Computed values

* KLiZnO2 (C2/m), +3.6% uniaxial strain along [001]: HSE06 computed minimum direct band gap 3.859 eV
* PbFBr (Cmcm), started as P21/m: LAK computed minimum direct band gap 3.570 eV
* CrV2MoO6 (R3), -0.8% biaxial strain in the (0001) plane: HSE06 (remark: doubtful) largest on-site spin moment 2.648 μ_B
* NbZr2TiN2 (Amm2), on the lattice of HfZr2TiN2: r²SCAN reflectance at 589 nm 49.71 %, index of refraction at 589 nm 3.325, extinction coefficient k at 589 nm 2.782, index of refraction at 193 nm 1.723, extinction coefficient k at 193 nm 2.142